First-principles data

r²SCAN predicts that In2PtLi [#225] has a net magnetic moment of 0.00 μB/atom.
r2SCAN+rVV10 predicts that AlBaSiH [#156] has a net magnetic moment of 0.00 μB/atom.
r2SCANh predicts that ScGa15N16 [P3m1] has a net magnetic moment of 0.00 μB/atom.
r2SCAN+rVV10 predicts that LiRhIn2 [Fm-3m] has a net magnetic moment of 0.00 μB/atom.
r²SCAN predicts that Lu2Ir2Al [Immm] has a net magnetic moment of 0.00 μB/atom.